{"compound": "Cu2 Mg1 S2 Si1 Te2", "space_group": "No. 42", "method": "HSE12+SOC", "bulk elastic modulus [GPa]": 57}